Compound & Space group & System & Method & Conduction band minimum below the vacuum level [eV] & observed \\
\hline
wurtzite GaP (10$\bar{1}$0) surface & - & film thickness 10.1 Å & revPBE & 3.7 & GaP (cubic, F-43m): electron affinity 4 eV \\
Ta$_{2}$O$_{5}$ (010) surface & #65 & film thickness 19.3 Å & DFT (LDA) & 5.0 & Ta2O5 (phase not stated): electron affinity 3.3 eV \\
ordered AlP$_{0.8}$As$_{0.2}$ (100) surface & #82 & film thickness 13.2 Å & DFT-HSE06 & 4.4 & - \\
SnBi$_{2}$Te$_{4}$ & - & sheet & DFT-PBE & 4.4 & - \\
θ-Al$_{2}$O$_{3}$ (100) surface & #12 & film thickness 11.6 Å & DFT-PBE & 2.6 & Al2O3 (amorphous): electron affinity 3 eV \\
NaBiSSe (100) surface & #31 & film thickness 8.4 Å & PBE+D3(BJ) & 3.9 & - \\
Mg2PBr & R3m & (11-20) surface, 12.7 Å film & SCAN & 3.9 & - \\
low cristobalite (SiO$_{2}$) & - & (001) surface plane, film thickness 8.8 Å & DFT-PBEsol & 4.5 & SiO2 (amorphous): electron affinity 0.9 eV (298 K) \\